Calculated properties

Compound & Case & Method & Result \\
\hline
transition state of the gas-phase ligand exchange NiH(tmeda)Cl + AlH3 → NiH2(tmeda) + AlH2Cl & singlet path, step 2 of 2; tmeda: tetramethylethylenediamine & ωB97X-D3(BJ) & Ni-Cl distance (bond that the reaction breaks) 2.44 Å; Ni-Cl Mayer bond order (bond that the reaction breaks) 0.30; Al-H distance (bond that the reaction breaks) 1.73 Å; Al-H Mayer bond order (bond that the reaction breaks) 0.42; Ni-H distance (bond that the reaction forms) 1.52 Å; Ni-H Mayer bond order (bond that the reaction forms) 0.51 \\
transition state of the gas-phase ligand metathesis of Ni(CH$_{3}$)Cl with Al(CH$_{3}$)$_{3}$ yielding Ni(CH$_{3}$)$_{2}$ and Al(CH$_{3}$)$_{2}$Cl & triplet path, step 2 of 2 & ωB97X-D3(BJ) & Ni-Cl distance (bond that the reaction breaks) 4.05 Å; Ni-Cl Mayer bond order (bond that the reaction breaks) 0.00; Al-C distance (bond that the reaction breaks) 2.50 Å; Al-C Mayer bond order (bond that the reaction breaks) 0.30; Ni-C distance (bond that the reaction forms) 1.97 Å; Ni-C Mayer bond order (bond that the reaction forms) 0.91 \\
gas-phase ligand exchange Ni(allyl)Cp + SiCl(CH$_{3}$)$_{3}$ = NiClCp + Si(CH$_{2}$CHCH$_{2}$)(CH$_{3}$)$_{3}$ & - & ωB97X-D3(BJ) & Ni-Cl distance (new bond in the first product) 2.10 Å; Ni-Cl Mayer bond order (new bond in the first product) 1.02; Hirshfeld charge on the Ni in the first product 0.26 e; Si-C distance (new bond in the second product) 1.89 Å; Si-C Mayer bond order (new bond in the second product) 1.03; Hirshfeld charge on the Si in the second product 0.39 e \\